First-principles data

When (In, Ta) co-doped rutile TiO2 with 1 In and 1 Ta on Ti sites in 16 formula units (most stable configuration found, fully relaxed cell, monoclinic Cm, parent rutile axes with a ≤ b, monodomain, constant strain, T = 0 K) is calculated with r2SCAN+rVV10 with PBEsol's Born charges and ε∞ (remark: this method missed its lab check; the rutile cell can't hold a distortion that may lower it; a very soft mode makes the permittivity uncertain along one axis; functionals disagree on how polar it is; the cell is polar, so this may be a frozen ferroelectric's response; undoped rutile TiO2 comes out much too soft), the lowest principal static permittivity is 291, the middle principal static permittivity is 448 and the highest principal static permittivity is 680. When a (111) rs-MgO/rs-BeO SL (period of 4 + 2 cation planes, relaxed to zero stress, P21/m, pseudocubic frame with a ≤ b ≤ c, mechanically clamped single-domain response at 0 K) is calculated with LDA (remark: not checked against measurements; r2SCAN+rVV10 misses the rise in permittivity seen in real (Be,Mg)O films), the lowest principal static permittivity is 7.38, the middle principal static permittivity is 8.35 and the highest principal static permittivity is 10.6. When perovskite SrZrO3:Zn,Nb (1 Zn_Zr + 2 Nb_Zr per 8 f.u.) (lowest-energy configuration found, zero stress, SG P-1, pseudocubic a ≤ b ≤ c, single-domain, 0 K, strain held fixed) is calculated with PBEsol (remark: the same calculation in r2SCAN+rVV10 missed its lab check), the lowest principal static permittivity is 42.8, the middle principal static permittivity is 46.6 and the highest principal static permittivity is 60.2. We ran PBEsol on a periodic (111) heterostructure of alternating SrTiO3 and BaZrO3 perovskite layers (2/2 stacking of cation planes, stress-free, space group P1, pseudocubic axes a ≤ b ≤ c, single domain, 0 K, fixed strain) (remark: the same calculation in r2SCAN+rVV10 missed its lab check; functionals disagree on how polar it is; the cell is polar, so this may be a frozen ferroelectric's response; omits the quantum motion that keeps real SrTiO3 non-polar) and found that its lowest principal static permittivity is 117, its middle principal static permittivity is 353 and its highest principal static permittivity is 418.